First-principles data

With r²SCAN, we obtain for Sn4S3Te (space group R-3m) a crystal density of 5.513 g/cc, an average nearest-neighbour interatomic distance of 2.948 Å, a lattice parameter a of 4.215 Å, a c lattice constant of 41.02 Å and an average distance from the Sn site to its 6 nearest neighbors of 2.977 Å. With DFT-LDA, we obtain for tetragonal WCrO₆ (space group P4mm) a crystal density of 5.417 g/cc, an average nearest-neighbour interatomic distance of 1.722 Å, a lattice parameter a of 5.094 Å, a c lattice constant of 3.920 Å and an average distance from the Cr site to its 5 nearest neighbors of 1.731 Å. Calculations on tetragonal lead dichloride (space group P4₂/mnm) with r²SCAN yield a crystal density of 4.581 g/cc, an average nearest-neighbour interatomic distance of 2.889 Å, a lattice parameter a of 6.746 Å, a c lattice constant of 4.430 Å and an average distance from the Cl site to its 2 nearest neighbors of 2.897 Å. In experiments on PbCl2 (cotunnite, Pnma), the density is 5.98 g/cm³. Calculations on orthorhombic Au₆GaSb (space group Pmm2) with GGA-PBEsol yield a crystal density of 15.86 g/cc, an average nearest-neighbour interatomic distance of 2.831 Å, a lattice parameter a of 4.547 Å, a lattice constant b of 6.486 Å, a c lattice constant of 4.874 Å and an average distance from the Au site to its 12 nearest neighbors of 2.954 Å. With r²SCAN+rVV10, we obtain for trigonal GeBiSb₃Se₇ (space group P3m1) a crystal density of 6.231 g/cc, an average nearest-neighbour interatomic distance of 2.822 Å, a lattice parameter a of 4.041 Å, a c lattice constant of 22.61 Å and an average distance from the Se site to its first coordination shell of 2.890 Å. Calculations on trigonal MoNb₂CN₂ (space group P3m1) with r²SCAN yield a crystal density of 8.288 g/cc, an average nearest-neighbour interatomic distance of 2.162 Å, a lattice parameter a of 3.105 Å, a c lattice constant of 7.720 Å and an average distance from the Mo site to its 6 nearest neighbors of 2.215 Å. With PBE+D3(BJ), we obtain for zeta-phase Ta₄C₃ a crystal density of 14.80 g/cc, an average nearest-neighbour interatomic distance of 2.186 Å, a lattice parameter a of 3.114 Å, a c lattice constant of 30.46 Å and an average distance from the Ta site to its first coordination shell of 2.202 Å. When it is measured, a = 3.116, c = 30 Å (laitakarite type). With GGA-PBE, we obtain for LiScCr2O4 (space group Pmmm) a crystal density of 4.294 g/cc, an average nearest-neighbour interatomic distance of 2.021 Å, a lattice parameter a of 3.793 Å, a lattice constant b of 5.904 Å, a c lattice constant of 7.594 Å and an average distance from the Cr site to its 4 nearest neighbors of 1.900 Å. Calculations on tetragonal TiRu₂Ag (space group P4/mmm) with GGA-PBEsol yield a crystal density of 10.08 g/cc, an average nearest-neighbour interatomic distance of 2.625 Å, a lattice parameter a of 3.060 Å, a c lattice constant of 6.295 Å and an average distance from the Ag site to its 8 nearest neighbors of 2.789 Å. Calculations on SnTe (space group Pnma) with rVV10 yield a crystal density of 5.998 g/cc, an average nearest-neighbour interatomic distance of 3.012 Å, a lattice parameter a of 12.57 Å, a lattice constant b of 4.558 Å, a c lattice constant of 4.759 Å and an average distance from the Te site to its 3 nearest neighbors of 3.046 Å. Experiment gives SnTe (cubic, Fm-3m) a density of 6.445 g/cm³ (298 K). Calculations on monoclinic Fe₅Co₂ (space group C2/m) with GGA-PBEsol yield a crystal density of 8.572 g/cc, an average nearest-neighbour interatomic distance of 2.419 Å, a lattice parameter a of 8.859 Å, a lattice constant b of 2.797 Å, a c lattice constant of 6.273 Å and a conventional unit cell angle β of 98.25 °. Calculations on NaLaS2 (space group R-3m) with GGA-PBEsol yield a crystal density of 3.790 g/cc, an average nearest-neighbour interatomic distance of 2.890 Å, a lattice parameter a of 4.185 Å, a c lattice constant of 19.59 Å and a shortest interatomic distance involving La of 2.863 Å. Calculations on WC-type niobium mononitride with r²SCAN yield a crystal density of 8.174 g/cc, an average nearest-neighbour interatomic distance of 2.230 Å, a lattice parameter a of 2.953 Å, a c lattice constant of 2.877 Å and a shortest interatomic distance involving Nb of 2.230 Å. In the lab, it shows a = 2.95, c = 2.772 Å (WC type, N-deficient, NbN0.80-NbN0.90). In the lab, NbN (δ, cubic, Fm-3m) shows a density of 8.3 g/cm³. Calculations on orthorhombic ScB₂P₃ (space group Cmcm) with rev-vdW-DF2 yield a crystal density of 3.131 g/cc, an average nearest-neighbour interatomic distance of 1.963 Å, a lattice parameter a of 3.314 Å, a lattice constant b of 20.81 Å, a c lattice constant of 4.906 Å and an average distance from the Sc site to its 3 nearest neighbors of 2.503 Å. Calculations on rock-salt InN (space group Fm-3m) (+2.4% biaxial strain in the (001) plane) with GGA-PBEsol yield a crystal density of 8.333 g/cc, an average nearest-neighbour interatomic distance of 2.274 Å, a minimum first-shell distance around In of 2.274 Å, a distance from indium to the furthest atom in its first coordination sphere of 2.376 Å and a relative change in the (001) interplanar spacing of -1.994 %. Measurements on unstrained InN (P63mc) find a density of 6.88 g/cm³. With GGA-PBEsol, we obtain for In2GaN2Sb (space group P3m1) a crystal density of 6.748 g/cc, an average nearest-neighbour interatomic distance of 2.168 Å, a lattice parameter a of 3.296 Å, a c lattice constant of 11.75 Å and an average distance from the N site to its 4 nearest neighbors of 2.052 Å.